First-principles data

LaOPZn (space group R-3m); HSE03; calculated direct band gap: 1.823 eV; hole eff. mass (directional harmonic avg.): 0.402 m₀; G_VRH: 55.75 GPa; VRH-averaged elastic modulus E: 140.3 GPa; elastic stiffness coefficient c11: 179.5 GPa; elastic stiffness coefficient c12: 66.07 GPa [experimental value: LaOPZn (P4/nmm): band gap 1.5 eV (approximate)]
ordered CuSn0.5Si0.5O3 (space group Pmm2); r2SCAN+D3(BJ) (remark: not the ground state); electron effective mass m*: 1.55 m₀
BiMn2Rh2Sb (space group P-4m2); SevenNet-l3i5 (machine-learned potential); average volume per atom: 19.7 A^3/atom
B2NbV (space group Pmc2_1); r2SCAN; DOS within ~0.2 eV of E_F: 0.247 states/eV per atom